According to LAK on r2SCAN geometries, a Zn atom (bonded to 4 O; 2.66 Å from the defect) at interstitial H (charge -1; as H on metal; nearest metals Zn at 1.6 Å, In at 2.5 Å, Zn at 2.7 Å, Zn at 3.0 Å and In at 3.1 Å) in InGaZnO4 in a low-density amorphous state at 4.75 g/cm³ (remark: such values missed their lab check; a learned potential made the glass; usually not the lowest form at this charge; includes a lasting rearrangement of the glass) has a ⁶⁷Zn quadrupolar coupling constant C_Q of -19.5 MHz.